First-principles data

carbon dangling bond with three silicon back bonds near the interface between SiO$_2$ and the polar surfaces of 4H-SiC, 0.8 Å into the 4H-SiC from interface 2, the C face, (000-1), of 4H-SiC against SiO2, total charge +1, reaction: C-H → bare C + H in a nearby bond
functional: r²SCAN + transition-state theory with a kT/h prefactor
remark: one path at one site in one model; the same calculation in HSE06 missed its lab check
log10 k$_r$ (s⁻¹, ZPE-corrected, T = 125 °C): 4.7
log10 k$_r$ (s⁻¹, ZPE-corrected, T = 400 °C): 8.3

Si4O5N2 on Si(001), Si dangling bond (backed by three Si, a centre of the Pb family) near the interface, 0.9 Å into the Si from interface 1, total charge +1, reaction: Si-H → bare Si + H in a nearby bond
functional: HSE06 + transition-state theory with a kT/h prefactor
remark: one path at one site in one model; the products have a lower arrangement; this method missed its lab check
log10 k$_r$ (s⁻¹, ZPE-corrected, T = 125 °C): 8.2
log10 k$_r$ (s⁻¹, ZPE-corrected, T = 400 °C): 10.3

vacant O site near the interface of amorphous Al$_2$O$_3$ on bixbyite-phase In$_2$O$_3$(001), 4.7 Å into the bixbyite In2O3 from interface 1, total charge 0, reaction: the O vacancy + H2 → 2 H on its cations
functional: r²SCAN + transition-state theory with a kT/h prefactor
remark: one path at one site in one model; an end point may not be fully relaxed; not checked against measurements
log10 k$_r$ (s⁻¹, ZPE-corrected, T = 125 °C): -3.1
log10 k$_r$ (s⁻¹, ZPE-corrected, T = 400 °C): 3.7

regular Al-O bond near the interface of Al2O3 on cation-terminated In0.5Ga0.5As(001), 1.3 Å into the amorphous Al2O3 from interface 1, the upper cation-terminated (001) face of In0.5Ga0.5As against Al2O3, total charge 0, reaction: among the atoms of Al-O + H2, a step that breaks Ga-O, O-Al, O-Al and H-H and forms Ga-H, In-O and O-H
functional: RPBE + transition-state theory with a kT/h prefactor
remark: one path at one site in one model; a more direct path may be much lower; not checked against measurements
log10 k$_r$ (s⁻¹, ZPE-corrected, T = 125 °C): 2.6
log10 k$_r$ (s⁻¹, ZPE-corrected, T = 400 °C): 7.0

vacant O site near the boundary between non-crystalline Al$_2$O$_3$ and non-crystalline InGa$_3$Zn$_2$O$_8$, 1.3 Å into the amorphous Al2O3 from interface 2, total charge +2, reaction: H in the O vacancy + H on a nearby anion → the vacancy + H2
functional: HSE06 + transition-state theory with a kT/h prefactor
remark: one path at one site in one model; not checked against measurements
log10 k$_r$ (s⁻¹, ZPE-corrected, T = 125 °C): 7.2
log10 k$_r$ (s⁻¹, ZPE-corrected, T = 400 °C): 9.8

normal O site near the interface of an amorphous HfO$_2$ film on amorphous InGaZn$_4$O$_7$, 6.6 Å into the amorphous InGaZn4O7 from interface 2, total charge +1, reaction: O-H → H on another O, sought towards the channel's middle
functional: HSE06 + transition-state theory with a kT/h prefactor
remark: one path at one site in one model; not checked against measurements
log10 k$_r$ (s⁻¹, ZPE-corrected, T = 125 °C): 9.1
log10 k$_r$ (s⁻¹, ZPE-corrected, T = 400 °C): 10.9

near-interface V_S, amorphous HfO$_2$ on 1L MoS$_2$, 1.5 Å into the monolayer MoS2 from interface 1, total charge +1, reaction: H in the S vacancy → the vacancy + H on a nearby anion
functional: HISS + transition-state theory with a kT/h prefactor
remark: one path at one site in one model; the products have a lower arrangement; not checked against measurements
log10 k$_r$ (s⁻¹, ZPE-corrected, T = 125 °C): -24.7
log10 k$_r$ (s⁻¹, ZPE-corrected, T = 400 °C): -9.1

unsaturated bond on a Ga atom bonded to three N atoms, close to the interface of Al$_2$O$_3$ on Al$_{0.25}$Ga$_{0.75}$N(0001), 0.9 Å into the Al0.25Ga0.75N from interface 1, the Ga face, (0001), of Al0.25Ga0.75N against Al2O3, total charge 0, reaction: Ga• + HCl → Ga-Cl + H
functional: r²SCAN+rVV10 + transition-state theory with a kT/h prefactor
remark: one path at one site in one model; the released atom ends up bonded, not free; not checked against measurements
log10 k$_r$ (s⁻¹, ZPE-corrected, T = 125 °C): 4.1
log10 k$_r$ (s⁻¹, ZPE-corrected, T = 400 °C): 7.9

ordinary Hf–O bond in the vicinity of the interface of amorphous HfO$_2$ on amorphous In$_2$O$_3$, 2.0 Å into the amorphous HfO2 from interface 1, total charge 0, reaction: Hf-O + H2 → Hf-H + H-O
functional: r²SCAN+rVV10 + transition-state theory with a kT/h prefactor
remark: one path at one site in one model; an end point may not be fully relaxed; the path dips below its end; the products have a lower arrangement; not checked against measurements
log10 k$_r$ (s⁻¹, ZPE-corrected, T = 125 °C): 8.4
log10 k$_r$ (s⁻¹, ZPE-corrected, T = 400 °C): 10.5

a Si dangling bond (backed by two O and one Si) near the interface of SiO2 on Si(110), 1.4 Å into the amorphous SiO2 from interface 1, total charge 0, reaction: Si-H + HF → Si-F + H2
functional: r²SCAN+rVV10 + transition-state theory with a kT/h prefactor
remark: one path at one site in one model; the products have a lower arrangement; not checked against measurements
log10 k$_r$ (s⁻¹, ZPE-corrected, T = 125 °C): -12.8
log10 k$_r$ (s⁻¹, ZPE-corrected, T = 400 °C): -2.1

O vacancy near the interface of monoclinic-phase HfO$_2$(001) on an amorphous SiO$_2$ layer, 2.2 Å into the amorphous SiO2 from interface 1, total charge +1, reaction: among the atoms of Si-H-Si, a step that breaks Hf-O, Hf-O, Si-O, Si-O and Si-H and forms Si-Si and O-H
functional: HSE06 + transition-state theory with a kT/h prefactor
remark: one path at one site in one model; a more direct path may be much lower; may include a change elsewhere in the stack; the products have a lower arrangement; not checked against measurements
log10 k$_r$ (s⁻¹, ZPE-corrected, T = 125 °C): -1.1
log10 k$_r$ (s⁻¹, ZPE-corrected, T = 400 °C): 4.8

normal Si-Si bond near the interface between SiO$_2$ and Si$_{0.75}$Ge$_{0.25}$(001) strained to the Si lattice constant, 1.6 Å into the Si0.75Ge0.25 from interface 1, total charge 0, reaction: Si-Si + H2 → Si-H + H-Si
functional: RPBE + transition-state theory with a kT/h prefactor
remark: one path at one site in one model; not checked against measurements
log10 k$_r$ (s⁻¹, ZPE-corrected, T = 125 °C): -2.9
log10 k$_r$ (s⁻¹, ZPE-corrected, T = 400 °C): 3.8